Compound  Symmetry  System  Theory  Remark  Result
Ti₂Ge  P6̄2m, #189  -  HSE06  -  calculated electronic band gap 0.00 eV
LiIn₅  P4/mmm, #123  -  HSE06  doubtful: it relaxed to a cell whose proportions differ from the given one's by over 8%  electronic density of states near the Fermi level (within about 0.2 eV) 0.330 states/eV per atom
Cu2HgBrCl2I  P1  +0.8% biaxial strain in the (001) plane  PET-OMat-S (machine-learned potential)  -  lowest zone-centre optic mode frequency (negative when imaginary) 32.36 1/cm
Ba₂ICl₃  Cm, #8  -  rVV10  doubtful  directionally averaged hole effective mass (harmonic mean) 1.561 m_e
In₃PAsN  Imm2, #44  -  GGA-PBEsol  -  lowest zone-centre optic mode frequency (negative when imaginary) 44.80 1/cm
AgCuIn₂Te₄  I4̄2m, #121  -  HSE06  -  average volume per atom 32.3 A^3/atom
Cu₂NbAs₂  P3̄m1, #164  -  HSE06  -  bulk elastic modulus 128 GPa
palmierite-type barium orthovanadate  -  under uniaxial strain of +0.75% in the [11̄00] direction  GGA-PBEsol  -  strain-induced change in total energy 0.209 meV per atom; stress along the uniaxial loading direction (positive for tension) 0.576 GPa
Mg3AsClI2  Pm  -  r²SCAN  -  highest Γ-point phonon frequency of the simulation cell 347.1 1/cm
Ti₄Pt₄Ge₃Si  Pmm2, #25  -  r²SCAN+rVV10  doubtful: it includes the strain energy of another functional's geometry  heat of formation -0.99 eV atom⁻¹
Cs₂RbZn₃H₉  R3̄m, #166  -  PBEsol+D3(BJ)  doubtful: it includes the strain energy of another functional's geometry  heat of formation -0.11 eV atom⁻¹
RbBC  P6₃/mmc, #194  -  HSE06  -  D_calc 4.726 g/cc; average distance from each atom to its closest neighbor 2.090 Å; unit-cell parameter a 2.910 Å; c-axis lattice parameter 10.38 Å; mean distance between the rubidium site and the 18 closest atoms 3.030 Å